Simulation summary

Formula, System, Theory, Remark, Result
amorphous In-Zn oxide (In:Zn = 1:2), "H atom (neighbours Zn at 1.76 Å (which has 4 O), In at 1.86 Å (4 O), In at 2.38 Å (5 O); nearest O at 2.43 and 2.46 Å) at an O vacancy with one H 2.7 Å away (charge 0; as H on metal; the missing O was bonded to 1 In and 3 Zn; the metals nearest to the vacant site are Zn at 1.8 Å, Zn at 1.9 Å, Zn at 1.9 Å, In at 2.6 Å and In at 2.9 Å)", r2SCAN, a learned potential made the glass; it may ionize in a larger cell; this form is never the stable one in HSE06, s-orbital spin population in the atom's PAW sphere 0.011 electrons
amorphous InGaZnO_x (In/Ga/Zn molar ratio 1/3/2), "In atom (neighbours O at 2.10, 2.19, 2.20 and 2.51 Å; nearest metal Zn at 2.97 Å; 2.39 Å from the defect) with the most spin in its sphere at an O vacancy holding one H (charge 0; as H on metal; the missing O was bonded to 1 In and 2 Ga; nearest metals Ga at 1.8 Å, Ga at 2.0 Å, In at 2.4 Å, Zn at 3.3 Å and In at 3.6 Å)", HSE06 on r²SCAN geometries, a learned potential made the glass; this form is never the stable one in HSE06, s-orbital spin population in the atom's PAW sphere 0.233 electrons; p spin population ρp inside the atom's PAW sphere 0.073 electrons; d component of the site-projected spin magnetisation (PAW sphere) 0.009 electrons
a-InGaZnO4 cooled at a rate of 3 × 10¹² K/s, "In atom (neighbours O at 2.03, 2.10, 2.12 and 2.12 Å; nearest metal Zn at 3.00 Å; 2.5 Å from the defect) at an O vacancy with one H 4.1 Å away (charge 0; as H on metal; the missing O was bonded to 1 In, 1 Ga and 1 Zn; the metals nearest to the vacant site are In at 2.2 Å, Zn at 2.3 Å, In at 2.5 Å, Zn at 2.5 Å and Zn at 3.2 Å)", HSE06 on r²SCAN geometries, a learned potential made the glass; the structure isn't a minimum in HSE06; it may ionize in a larger cell; this form is never the stable one in HSE06, s-orbital spin population in the atom's PAW sphere 0.023 electrons; p spin population ρp inside the atom's PAW sphere 0.007 electrons; d component of the site-projected spin magnetisation (PAW sphere) 0.002 electrons
amorphous Ga-Zn-O with Ga:Zn = 2:1, "O atom (neighbours Ga at 1.87 Å (which has 4 O), Ga at 1.89 Å (4 O), Ga at 1.92 Å (3 O); 3.18 Å from the defect) at an O vacancy holding one H (charge 0; as H on metal; the missing O was bonded to 2 Ga and 1 Zn; nearest metals Ga at 1.8 Å, Ga at 2.0 Å, Zn at 2.4 Å, Ga at 3.6 Å and Ga at 3.6 Å)", HSE06 on r²SCAN geometries, a learned potential made the glass; it may ionize in a larger cell; this form is never the stable one in HSE06, s-orbital spin population in the atom's PAW sphere 0.011 electrons; p spin population ρp inside the atom's PAW sphere 0.034 electrons
amorphous In-Ga-O with In:Ga = 3:1, "In atom (neighbours O at 2.09, 2.11, 2.17 and 2.21 Å; H at 1.86 Å; nearest metal Ga at 3.40 Å; 1.86 Å from the defect) at an O vacancy with one H 2.6 Å away (charge 0; as H on metal; the missing O was bonded to 2 In and 1 Ga; the metals nearest to the vacant site are Ga at 1.9 Å, In at 2.3 Å, In at 2.3 Å, Ga at 3.0 Å and In at 3.4 Å)", LAK on r²SCAN geometries, a learned potential made the glass; this form is never the stable one in HSE06, s-orbital spin population in the atom's PAW sphere -0.006 electrons; p spin population ρp inside the atom's PAW sphere -0.001 electrons; d component of the site-projected spin magnetisation (PAW sphere) 0.006 electrons
amorphous InGaZnO_x (In/Ga/Zn molar ratio 10/1/1), "In atom (neighbours O at 2.05, 2.10, 2.12 and 2.16 Å; nearest metal In at 3.13 Å; 2.19 Å from the defect) at an O vacancy (charge +1; the missing O was bonded to 3 In; nearest metals In at 2.2 Å, In at 2.3 Å, In at 2.8 Å, Zn at 3.6 Å and In at 3.7 Å)", HSE06 on r²SCAN geometries, a learned potential made the glass; it may ionize in a larger cell; this form is never the stable one in HSE06, s-orbital spin population in the atom's PAW sphere 0.036 electrons; p spin population ρp inside the atom's PAW sphere 0.024 electrons; d component of the site-projected spin magnetisation (PAW sphere) 0.013 electrons
amorphous In-Ga-O with In:Ga = 1:2, "O atom (neighbours Ga at 1.82 Å (which has 5 O), Ga at 1.90 Å (5 O), In at 2.14 Å (4 O); 3.18 Å from the defect) at an O vacancy holding one H (charge 0; as H on metal; the missing O was bonded to 1 In and 3 Ga; nearest metals Ga at 1.4 Å, Ga at 2.2 Å, In at 2.3 Å, Ga at 2.7 Å and Ga at 3.3 Å)", HSE06 on r²SCAN geometries, a learned potential made the glass; it may ionize in a larger cell; this form is never the stable one in HSE06, s-orbital spin population in the atom's PAW sphere 0.010 electrons; p spin population ρp inside the atom's PAW sphere 0.053 electrons
amorphous In-Zn-O with In:Zn = 1:5, "In atom (neighbours O at 2.13, 2.15, 2.17 and 2.32 Å; H at 2.22 Å; nearest metal Zn at 2.79 Å; 2.15 Å from the defect) with the most spin in its sphere at an O vacancy holding one H (charge 0; as H on metal; the missing O was bonded to 2 In and 1 Zn; nearest metals Zn at 2.0 Å, In at 2.1 Å, In at 2.6 Å, Zn at 2.8 Å and Zn at 3.0 Å)", LAK on r²SCAN geometries, a learned potential made the glass; it may ionize in a larger cell; this form is never the stable one in HSE06, s-orbital spin population in the atom's PAW sphere 0.084 electrons; p spin population ρp inside the atom's PAW sphere 0.070 electrons; d component of the site-projected spin magnetisation (PAW sphere) 0.006 electrons
amorphous InGaZnO_x (In/Ga/Zn molar ratio 2/3/1), "H atom (neighbours Ga at 1.57 Å (which has 3 O); nearest O at 2.49 and 2.64 Å) at an O vacancy with one H 6.0 Å away (charge 0; as H on metal; the missing O was bonded to 1 In and 2 Ga; the metals nearest to the vacant site are In at 2.0 Å, Zn at 2.2 Å, Ga at 2.5 Å, Ga at 3.0 Å and In at 3.1 Å)", LAK on r²SCAN geometries, a learned potential made the glass; this form is never the stable one in HSE06, s-orbital spin population in the atom's PAW sphere 0.001 electrons
amorphous InGaZnO_x (In/Ga/Zn molar ratio 5/1/6), "H atom (neighbours Zn at 1.60 Å (which has 3 O), Zn at 1.69 Å (4 O); nearest O at 2.27 and 2.57 Å) at an O vacancy with one H 2.4 Å away (charge 0; as H on metal; the missing O was bonded to 2 In and 2 Zn; the metals nearest to the vacant site are In at 1.8 Å, In at 2.0 Å, In at 2.5 Å, Zn at 2.5 Å and Zn at 2.8 Å)", HSE06 on r²SCAN geometries, a learned potential made the glass; it may ionize in a larger cell; this form is never the stable one in HSE06, s-orbital spin population in the atom's PAW sphere 0.015 electrons
amorphous In-Ga-Zn oxide (In:Ga:Zn = 2:1:1), "O atom (neighbours Zn at 2.01 Å (which has 4 O), In at 2.16 Å (5 O), In at 2.23 Å (5 O), In at 2.31 Å (6 O); 2.75 Å from the defect) at an O vacancy with one H 2.3 Å away (charge 0; as H on metal; the missing O was bonded to 4 In; the metals nearest to the vacant site are In at 1.9 Å, In at 2.3 Å, In at 2.6 Å, In at 2.8 Å and In at 3.5 Å)", LAK on r²SCAN geometries, a learned potential made the glass; this form is never the stable one in HSE06, s-orbital spin population in the atom's PAW sphere 0.004 electrons; p spin population ρp inside the atom's PAW sphere 0.032 electrons
amorphous Ga-Zn oxide (Ga:Zn = 1:2), "Zn atom (neighbours O at 1.96, 2.07 and 2.09 Å; H at 1.82 Å; nearest metal Zn at 2.66 Å; 1.48 Å from the defect) at an O vacancy holding one H (charge 0; as H on metal; the missing O was bonded to 4 Zn; nearest metals Zn at 1.5 Å, Zn at 1.6 Å, Zn at 1.8 Å, Zn at 2.4 Å and Zn at 3.5 Å)", LAK on r²SCAN geometries, a learned potential made the glass; this form is never the stable one in HSE06, s-orbital spin population in the atom's PAW sphere 0.017 electrons; p spin population ρp inside the atom's PAW sphere 0.035 electrons; d component of the site-projected spin magnetisation (PAW sphere) 0.024 electrons
amorphous InGaZnO_x (In/Ga/Zn molar ratio 4/1/1), "Zn atom (neighbours O at 1.83, 1.96 and 2.04 Å; nearest metal Ga at 2.67 Å; 1.85 Å from the defect) at an O vacancy (charge +1; the missing O was bonded to 2 In, 1 Ga and 1 Zn; nearest metals Zn at 1.9 Å, Ga at 2.0 Å, In at 2.5 Å, In at 2.7 Å and Ga at 3.2 Å)", LAK on r²SCAN geometries, a learned potential made the glass; the structure isn't a minimum in HSE06; this form is never the stable one in HSE06, s-orbital spin population in the atom's PAW sphere 0.024 electrons; p spin population ρp inside the atom's PAW sphere 0.048 electrons; d component of the site-projected spin magnetisation (PAW sphere) 0.022 electrons
amorphous InGaZnO_x (In/Ga/Zn molar ratio 1/2/1), "Ga atom (neighbours O at 1.78, 1.79 and 1.89 Å; nearest metal Zn at 2.73 Å; 1.83 Å from the defect) at an O vacancy with one H 3.8 Å away (charge 0; as H on metal; the missing O was bonded to 1 In and 2 Ga; the metals nearest to the vacant site are In at 1.5 Å, Ga at 1.8 Å, Zn at 2.3 Å, Ga at 2.8 Å and Zn at 3.7 Å)", r2SCAN, a learned potential made the glass; this form is never the stable one in HSE06, s-orbital spin population in the atom's PAW sphere 0.025 electrons; p spin population ρp inside the atom's PAW sphere 0.063 electrons; d component of the site-projected spin magnetisation (PAW sphere) 0.017 electrons
amorphous InGaZnO_x (In/Ga/Zn molar ratio 1/1/2), "Zn atom (neighbours O at 1.96 and 2.01 Å; H at 1.63 Å; nearest metal Zn at 2.64 Å; 1.63 Å from the defect) at an O vacancy with one H 2.1 Å away (charge 0; as H on metal; the missing O was bonded to 1 In, 1 Ga and 2 Zn; the metals nearest to the vacant site are Zn at 1.6 Å, Zn at 1.9 Å, In at 2.2 Å, Ga at 3.0 Å and Ga at 3.5 Å)", r2SCAN, a learned potential made the glass; it may ionize in a larger cell; this form is never the stable one in HSE06, s-orbital spin population in the atom's PAW sphere 0.036 electrons; p spin population ρp inside the atom's PAW sphere 0.062 electrons; d component of the site-projected spin magnetisation (PAW sphere) 0.008 electrons
amorphous In-Ga-Zn oxide (In:Ga:Zn = 1:4:1), "O atom (neighbours Zn at 1.86 Å (which has 4 O), Ga at 1.86 Å (5 O), Ga at 1.88 Å (3 O); 3.26 Å from the defect) at an O vacancy holding one H (charge 0; as H on metal; the missing O was bonded to 2 Ga and 1 Zn; nearest metals Ga at 1.8 Å, Ga at 1.9 Å, Zn at 2.1 Å, Zn at 3.5 Å and In at 3.7 Å)", r2SCAN, a learned potential made the glass; it may ionize in a larger cell; this form is never the stable one in HSE06, s-orbital spin population in the atom's PAW sphere 0.008 electrons; p spin population ρp inside the atom's PAW sphere 0.052 electrons
amorphous InGaZnO_x (In/Ga/Zn molar ratio 1/3/6), "Zn atom (neighbours O at 1.93, 2.07 and 2.17 Å; H at 1.59 Å; nearest metal Ga at 2.72 Å; 1.59 Å from the defect) at an O vacancy with one H 2.3 Å away (charge 0; as H on metal; the missing O was bonded to 1 Ga and 2 Zn; the metals nearest to the vacant site are Ga at 1.7 Å, Zn at 1.8 Å, Zn at 2.2 Å, Zn at 2.6 Å and Ga at 3.2 Å)", HSE06 on r²SCAN geometries, a learned potential made the glass; this form is never the stable one in HSE06, s-orbital spin population in the atom's PAW sphere -0.004 electrons; p spin population ρp inside the atom's PAW sphere 0.020 electrons; d component of the site-projected spin magnetisation (PAW sphere) 0.026 electrons
amorphous InGaZnO_x (In/Ga/Zn molar ratio 1/1/4), "O atom (neighbours Zn at 1.91 Å (which has 4 O), Zn at 1.93 Å (3 O), Zn at 2.16 Å (4 O), In at 2.22 Å (6 O); 2.67 Å from the defect) at an O vacancy with one H 2.3 Å away (charge 0; as H on metal; the missing O was bonded to 1 In and 3 Zn; the metals nearest to the vacant site are Zn at 1.7 Å, Zn at 1.8 Å, Zn at 1.8 Å, In at 2.3 Å and Ga at 3.6 Å)", r2SCAN, a learned potential made the glass; it may ionize in a larger cell; this form is never the stable one in HSE06, s-orbital spin population in the atom's PAW sphere 0.001 electrons; p spin population ρp inside the atom's PAW sphere 0.042 electrons
amorphous Ga-Zn-O with Ga:Zn = 5:1, "Ga atom (neighbours O at 1.82, 1.83, 1.88 and 1.96 Å; nearest metal Zn at 2.86 Å; 4.6 Å from the defect) at an O vacancy (charge +1; the missing O was bonded to 3 Ga; nearest metals Ga at 1.5 Å, Ga at 1.7 Å, Ga at 3.0 Å, Ga at 3.2 Å and Ga at 3.6 Å)", HSE06 on r²SCAN geometries, a learned potential made the glass; this form is never the stable one in HSE06, s-orbital spin population in the atom's PAW sphere 0.002 electrons; p spin population ρp inside the atom's PAW sphere 0.004 electrons; d component of the site-projected spin magnetisation (PAW sphere) 0.002 electrons
amorphous InGaZnO_x (In/Ga/Zn molar ratio 4/2/3), "In atom (neighbours O at 2.17, 2.18, 2.21, 2.21, 2.29 and 2.30 Å; nearest metal Zn at 3.02 Å; 7.31 Å from the defect) at an O vacancy holding one H (charge 0; as H on metal; the missing O was bonded to 3 In; nearest metals In at 2.1 Å, In at 2.2 Å, In at 2.3 Å, Ga at 3.0 Å and Zn at 3.4 Å)", LAK on r²SCAN geometries, a learned potential made the glass; it may ionize in a larger cell; this form is never the stable one in HSE06, s-orbital spin population in the atom's PAW sphere 0.003 electrons; p spin population ρp inside the atom's PAW sphere 0.001 electrons; d component of the site-projected spin magnetisation (PAW sphere) 0.000 electrons
amorphous In-Ga-O with In:Ga = 1:1, "In atom (neighbours O at 2.06, 2.10, 2.16, 2.22 and 2.29 Å; nearest metal Ga at 2.84 Å; 2.72 Å from the defect) at an O vacancy holding one H (charge 0; as H on metal; the missing O was bonded to 3 In and 1 Ga; nearest metals Ga at 1.7 Å, In at 2.2 Å, In at 2.7 Å, In at 2.8 Å and Ga at 3.5 Å)", LAK on r²SCAN geometries, a learned potential made the glass; this form is never the stable one in HSE06, s-orbital spin population in the atom's PAW sphere 0.022 electrons; p spin population ρp inside the atom's PAW sphere 0.025 electrons; d component of the site-projected spin magnetisation (PAW sphere) 0.011 electrons
amorphous Ga-Zn oxide (Ga:Zn = 1:1), "Ga atom (neighbours O at 1.85, 1.89 and 1.93 Å; H at 2.03 Å; nearest metal Zn at 2.95 Å; 1.92 Å from the defect) with the most spin in its sphere at an O vacancy holding one H (charge 0; as H on metal; the missing O was bonded to 3 Ga; nearest metals Ga at 1.9 Å, Ga at 2.0 Å, Ga at 2.4 Å, Zn at 2.9 Å and Zn at 3.4 Å)", HSE06 on r²SCAN geometries, a learned potential made the glass; it may ionize in a larger cell; this form is never the stable one in HSE06, s-orbital spin population in the atom's PAW sphere 0.178 electrons; p spin population ρp inside the atom's PAW sphere 0.100 electrons; d component of the site-projected spin magnetisation (PAW sphere) 0.001 electrons
amorphous In-Ga-O with In:Ga = 1:5, "O atom (neighbours Ga at 1.85 Å (which has 4 O), Ga at 1.95 Å (5 O), In at 2.13 Å (3 O); 2.87 Å from the defect) at an O vacancy (charge +1; the missing O was bonded to 1 In and 2 Ga; nearest metals In at 2.1 Å, Ga at 2.2 Å, Ga at 2.4 Å, Ga at 2.8 Å and Ga at 2.8 Å)", HSE06 on r²SCAN geometries, a learned potential made the glass; this form is never the stable one in HSE06, s-orbital spin population in the atom's PAW sphere 0.013 electrons; p spin population ρp inside the atom's PAW sphere 0.067 electrons
amorphous In-Zn oxide (In:Zn = 1:1), "In atom (neighbours O at 2.07, 2.08, 2.12, 2.14 and 2.18 Å; nearest metal Zn at 3.00 Å; 4.43 Å from the defect) at an O vacancy holding one H (charge 0; as H on metal; the missing O was bonded to 2 In and 1 Zn; nearest metals Zn at 1.9 Å, In at 2.1 Å, In at 2.9 Å, In at 3.2 Å and In at 3.4 Å)", HSE06 on r²SCAN geometries, a learned potential made the glass; it may ionize in a larger cell; this form is never the stable one in HSE06, s-orbital spin population in the atom's PAW sphere 0.004 electrons; p spin population ρp inside the atom's PAW sphere 0.003 electrons; d component of the site-projected spin magnetisation (PAW sphere) 0.001 electrons